When a Si dangling bond with three O neighbors and an added H atom near the polar 4H-SiC/SiO2 interface (4.6 Å from interface 1 on the amorphous SiO2 side, Si-face (0001) 4H-SiC/SiO2 interface) is calculated with hybrid DFT (HSE06) (remark: one site in one model; shallow levels aren't counted; a lower structure may be missing), the q (stable for all EF in the 4H-SiC gap) is 0.00 e.